Simulation summary

ordered Ba0.2Sr0.8O (R-3m) was studied in HSE06 hybrid DFT, where its computed minimum direct band gap equals 4.50 eV.

Within HSE06 hybrid DFT, thallium gold selenide (Tl4Au6Se5) (P31m) is found to have a computed band-gap energy of 1.29 eV.

Experiment gives Cu2ZnSiSe4 (wurtz-stannite, Pmn21) a band gap of 2.2 eV (indirect, E parallel to c, extrapolated to 0 K). kesterite copper zinc silicon selenide was studied in HSE06 hybrid DFT, where its computed band-gap energy equals 1.93 eV.

Within r2SCAN meta-GGA, the (11-23) surface of RhTi3Se6 (R-3) (remark: on (11−23), next to Rh and Se) is found to have a H2 dissociation barrier relative to the adsorbed molecule at the r2SCAN level of 0.39 eV.